Calculated properties

With r2SCAN, we obtain for La2RuAgIn (space group P21/m) a volume of 26 Å^3/atom.
Calculations on LaAl7 (space group Fm-3m) with r2SCAN yield a volume of 19 Å^3/atom.
Calculations on Ti5ZnN6 (space group C2/m, monoclinic) with r2SCAN yield a volume of 10 Å^3/atom.
Calculations on Mn2La5B6 (space group R-3m, rhombohedral) with r2SCAN yield a volume of 18 Å^3/atom.